DFT results

Calculations on the (10-10) surface of scandium tungsten antimonide (Sc6WSb2) [P-62m, No. 189] (t_film = 19.6 Å) with r2SCAN+SOC yield a work function of 3.09 eV.
With r2SCAN meta-GGA, we obtain for the (11-20) surface of V2Fe intermetallic [P-3m1, No. 164] (t_film = 8.1 Å) a work function of 4.72 eV.
With r2SCAN meta-GGA, we obtain for the (11-20) surface of millerite (NiS) [R3m] (18.8 Å film) a work function of 5.42 eV.
Calculations on the (110) surface of ZrTaC [C2/m] (6.1 Å film) with HSE06 hybrid DFT yield a work function of 2.90 eV.
With HSE06 hybrid DFT, we obtain for the (11-20) surface of ordered Hf0.5Ti1.5CN [R3m, No. 160] (t_film = 7.7 Å) a work function of 3.28 eV.
With HSE06 hybrid DFT, we obtain for a (100) film of Ta2WMn (about 9 Å thick ({110} on the underlying cubic axes)) a work function of 4.80 eV.
Calculations on the (110) surface of IrCu8 intermetallic [I4/mmm, No. 139] (t_film = 10.8 Å) with vdW-DF2 yield a work function of 4.56 eV.
Calculations on the (100) surface of SnGe3 [P2/m] (20.5 Å film, hydrogen-capped) with WC (remark: doubtful: a label or description may not fit the structure that was computed) yield a work function of 4.19 eV.
Calculations on the (101) surface of Ca5Zn4Ga intermetallic [P4/mmm, No. 123] (t_film = 10.6 Å) with vdW-DF yield a work function of 2.17 eV.
With HSE06 hybrid DFT, we obtain for the (110) surface of Ba3Zn4Ge2 [C2/m] (16.5 Å film) a work function of 3.10 eV.
Calculations on a film with its surfaces parallel to the (11-20) planes of niobium indium sulfide (NbInS2) (≈8-Å-thick layer) with HSE06 hybrid DFT yield a work function of 4.06 eV.
With HSE06 hybrid DFT, we obtain for a film with its surfaces parallel to the (100) planes of CaMg2Cu4 intermetallic (ca. 8 Å thick, in the ordered crystal's own setting) a work function of 3.83 eV.
Calculations on the (10-10) surface of Ti3MoAl2 intermetallic [P-3m1, No. 164] (t_film = 3.9 Å) with HSE06 hybrid DFT yield a work function of 4.06 eV.
With r2SCAN+D3(BJ)-ATM, we obtain for the (010) surface of niobium iridium palladium silicide (Nb2IrPdSi2) [Pmc2_1, No. 26] (t_film = 14.6 Å) a work function of 4.47 eV.
With WC, we obtain for a film with its surfaces parallel to the (101) planes of VCr4Al intermetallic (about 8 Å thick, with iron in place of the outermost chromium) (remark: doubtful) a work function of 4.04 eV.
With DFT-LDA, we obtain for the (10-10) surface of Ti5Si [R32] (4.3 Å film) a work function of 3.84 eV.
Calculations on an isolated sheet of tantalum molybdenum selenide (TaMo2Se6) [Cm, No. 8] (1L nanosheet) with HSE06+D3(BJ) yield a work function of 5.51 eV.
Calculations on a (010) film of La3Bi7 (about 13 Å thick, with Sb for the outermost Bi) with rev-vdW-DF2 yield a work function of 3.64 eV.
With DFT-LDA, we obtain for the (10-11) surface of titanium nickel germanide (TiNi6Ge6) [P6/mmm, No. 191] (t_film = 3.8 Å) a work function of 4.63 eV.
With HSEsol, we obtain for the (110) surface of VPtGa [I4mm] (7.8 Å film) a work function of 4.48 eV.
With HISS, we obtain for the (100) surface of Ca2AgCu2 [C2/c] (14.2 Å film) a work function of 2.74 eV.
With r2SCAN+rVV10, we obtain for the (100) surface of Co4Ni3 intermetallic [Immm, No. 71] (t_film = 6.1 Å) a work function of 4.49 eV.
With HISS+SOC, we obtain for the (010) surface of LaPdAuSn2 intermetallic [P2_1/m, No. 11] (t_film = 6.9 Å) a work function of 4.18 eV.
With PBEsol+SOC, we obtain for the (001) surface of Pu2Pt intermetallic [Pnma, No. 62] (t_film = 4.6 Å) a work function of 2.77 eV.